DFT results

According to PET-OMAD-S (machine-learned potential), niobium phosphide (I4$_1$md) (under uniaxial strain of +1.6% in the [110] direction, other dimensions fixed) has an energy relative to the unstrained structure of 4.590 meV per atom and a longitudinal stress in uniaxial tension (+) or compression (−) of 5.826 GPa.
According to AM05, tungsten(VI) oxide (Pm$\bar{3}$m) ((001) in-plane biaxial strain of +1%, no out-of-plane cell relaxation) has an energy relative to the unstrained structure of 5.427 meV per atom and an avg. in-plane stress (+ = tension) of 6.585 GPa.
At the MACE-MPA-0 (machine-learned potential) level, rutile vanadium dioxide (P4$_2$/mnm) (under uniaxial strain of -3.6% in the [001] direction) shows an energy relative to the unstrained structure of 7.704 meV per atom and a longitudinal stress in uniaxial tension (+) or compression (−) of -5.902 GPa.
According to PBE, Cu$_4$Zn$_4$AsP$_3$ (P$\bar{4}$3m) ((001) in-plane biaxial strain of +3%, no out-of-plane cell relaxation) (remark: doubtful) has an energy relative to the unstrained structure of 14.26 meV per atom.
At the PBE level, BaPbSr$_2$Hf$_4$O$_{12}$ (I4/mmm) ((001) plane strained biaxially by +0.5%) shows an energy relative to the unstrained structure of 0.695 meV per atom and an avg. in-plane stress (+ = tension) of 1.774 GPa.
According to PBEsol, Ga$_2$AlP$_3$ (P3m1) (under uniaxial strain of +2.4% in the [1$\bar{1}$00] direction, other dimensions fixed) has an energy relative to the unstrained structure of 5.721 meV per atom and a longitudinal stress in uniaxial tension (+) or compression (−) of 3.708 GPa.
According to EAM (force field), FeCo$_6$Pt$_7$ (P4/mmm) ((001) plane strained biaxially by -1.5%) has an energy relative to the unstrained structure of 3.151 meV per atom and an avg. in-plane stress (+ = tension) of -2.688 GPa.
At the EAM (force field) level, W3Mo (P2/m) (+1.5% uniaxial strain along [100]) shows an energy relative to the unstrained structure of 4.006 meV per atom and a longitudinal stress in uniaxial tension (+) or compression (−) of 5.299 GPa.
According to PET-OMat-S (machine-learned potential), GeSiO$_4$ (P321) ((0001) plane strained biaxially by +2%) has an energy relative to the unstrained structure of 2.825 meV per atom and an avg. in-plane stress (+ = tension) of 1.296 GPa.
At the PBEsol level, 2H-indium arsenide (+1.5% [1$\bar{1}$00]/[11$\bar{2}$0] shear strain) shows an energy relative to the unstrained structure of 0.642 meV per atom and a shear stress τ of 0.365 GPa.
According to LDA, a 2D slab of MnFeBr$_4$ (uniaxially strained in-plane by +4%, normal to a shortest lattice vector) (remark: doubtful: it includes the strain energy of another functional's geometry) has an energy relative to the unstrained structure of 13.09 meV per atom.
According to PET-OMat-S (machine-learned potential), Pt$_2$GeSi (Pmc2$_1$) ((001) plane strained biaxially by -1%) has an energy relative to the unstrained structure of 1.603 meV per atom and an avg. in-plane stress (+ = tension) of -1.649 GPa.
According to PBEsol, GeSi2N4 (Cc) (-3% uniaxial strain along [001]) has an energy relative to the unstrained structure of 13.33 meV per atom and a longitudinal stress in uniaxial tension (+) or compression (−) of -13.97 GPa.
According to MACE-MPA-0 (machine-learned potential), Fe$_2$Co$_4$InSb (R$\bar{3}$m) (+6.75% [11$\bar{2}$0]/[1$\bar{1}$00] shear strain) has an energy relative to the unstrained structure of 15.57 meV per atom and a shear stress τ of 5.545 GPa.
At the PBE level, Sn$_4$S$_5$Se$_3$ (Cm) ((001) plane strained biaxially by -0.5%) shows an energy relative to the unstrained structure of 0.336 meV per atom and an avg. in-plane stress (+ = tension) of -0.416 GPa.
At the PBEsol level, AlBNAs (R3m) ((0001) plane strained biaxially by -0.75%) shows an energy relative to the unstrained structure of 1.809 meV per atom and an avg. in-plane stress (+ = tension) of -3.063 GPa.
According to PBEsol, L12 PtAu$_3$ (under uniaxial strain of -1% in the [111] direction) has an energy relative to the unstrained structure of 0.681 meV per atom and a longitudinal stress in uniaxial tension (+) or compression (−) of -1.193 GPa.
According to MACE-MPA-0 (machine-learned potential), zirconium diphosphide (Pnma) (under uniaxial strain of -1% in the [010] direction) has an energy relative to the unstrained structure of 1.056 meV per atom and a longitudinal stress in uniaxial tension (+) or compression (−) of -2.079 GPa.
According to rigid-ion Morse (force field), SnGeO$_4$ (Cmmm) ((001) in-plane biaxial strain of +2%, no out-of-plane cell relaxation) has an energy relative to the unstrained structure of 14.26 meV per atom and an avg. in-plane stress (+ = tension) of 10.18 GPa.
At the PET-OMat-S (machine-learned potential) level, AuCu3-type ScIn3 (Pm-3m) (-1% biaxial strain in the (111) plane) shows an energy relative to the unstrained structure of 1.262 meV per atom and an avg. in-plane stress (+ = tension) of -0.883 GPa.
At the MACE-MPA-0+D3(BJ) (machine-learned potential) level, Ba$_2$ZrSnO$_6$ (P4/mmm) ((110) plane strained biaxially by +2.4%) shows an energy relative to the unstrained structure of 14.86 meV per atom and an avg. in-plane stress (+ = tension) of 6.375 GPa.
At the PBEsol level, MgZn (P6$_3$/mmc) ((0001) plane strained biaxially by -2%) (remark: doubtful) shows an energy relative to the unstrained structure of 5.365 meV per atom.
At the PBEsol level, calcite-type gallium borate (R$\bar{3}$c) ((10$\bar{1}$0) in-plane biaxial strain of +3%, no out-of-plane cell relaxation) shows an energy relative to the unstrained structure of 20.09 meV per atom and an avg. in-plane stress (+ = tension) of 11.45 GPa.
At the PBEsol level, Ge$_2$N$_2$O (Cmc2$_1$) ((001) plane strained biaxially by +1%) shows an energy relative to the unstrained structure of 1.600 meV per atom and an avg. in-plane stress (+ = tension) of 1.960 GPa.